Simulation summary

InGaZnO4 in the amorphous state, O atom (bonded to 2 Ga and 1 Zn; 3.86 Å from the defect) at interstitial H (charge -1; as a hydroxyl; nearest metals Zn at 2.2 Å, Ga at 2.2 Å, Ga at 2.6 Å, Zn at 2.8 Å and In at 3.1 Å) by HSE06 on r2SCAN geometries (remark: such values missed their lab check; a learned potential made the glass; metals trap two of the electrons, and in HSE06 such forms are almost never as stable as charge +1; includes a lasting rearrangement of the glass) => ¹⁷O C_Q 4.95 MHz